Computed values

the reaction cyclo[C(CH(CH3)2)CHCHC(CH2)CHCH]* + O* → cyclo[C(C(CH3)2)CHCHC(CH2)CHCH]* + OH* on Ru(0001) | rev-vdW-DF2 | breaking C-H bond distance at the TS 1.55 Å | r(H···O) of the newly forming bond in the transition structure 1.08 Å | magnitude of the TS imaginary frequency with the slab atoms held fixed 587 cm⁻¹ | q_Bader(ads) at the TS -1.05 e | ΔZPE‡ (forward) -0.13 eV
the reaction cyclo[CH2CH2CH2CHCH]* → cyclo[CH2CH2CHCHCH]* + H* on Sc/Si-terminated ScSi(010) (axes c < a < b) | rev-vdW-DF2 (remark: the program warned about an electronic state) | breaking C-H bond distance at the TS 1.58 Å | magnitude of the TS imaginary frequency with the slab atoms held fixed 910 cm⁻¹ | q_Bader(ads) at the TS -1.09 e | ΔZPE‡ (forward) -0.13 eV
reaction Rh(acac)(CO)2* → Rh(CH3C(O)CHC(CH2)O)(CO)2* + H* on Rh(111) precovered with 3.8 NH per nm², 1.57 nm² cell, acac: acetylacetonate | rev-vdW-DF2 | breaking C-H bond distance at the TS 1.39 Å | magnitude of the TS imaginary frequency with the slab atoms held fixed 632 cm⁻¹ | q_Bader(ads) at the TS -0.56 e | ΔZPE‡ (forward) -0.16 eV
elementary step CH3NCH2* + * → CH3NCH* + H* on Ir(111) | rev-vdW-DF2 | breaking C-H bond distance at the TS 1.20 Å | magnitude of the TS imaginary frequency with the slab atoms held fixed 111 cm⁻¹ | q_Bader(ads) at the TS -0.17 e | ΔZPE‡ (forward) -0.12 eV
the reaction Mo(N(CH3)2)4* → Mo(CH3NCH2)(N(CH3)2)3* + H* on Mo(110) precovered with 1.7 N(CH3)2 per nm², 1.75 nm² cell | rev-vdW-DF2 | breaking C-H bond distance at the TS 1.47 Å | magnitude of the TS imaginary frequency with the slab atoms held fixed 1153 cm⁻¹ | q_Bader(ads) at the TS -1.29 e | ΔZPE‡ (forward) -0.19 eV
reaction TiCpCl3* → Ti(cyclo[CCHCHCHCH])Cl3* + H* on Al-terminated Al3Ti(110) | rev-vdW-DF2 | breaking C-H bond distance at the TS 1.52 Å | magnitude of the TS imaginary frequency with the slab atoms held fixed 984 cm⁻¹ | q_Bader(ads) at the TS -2.10 e | ΔZPE‡ (forward) -0.22 eV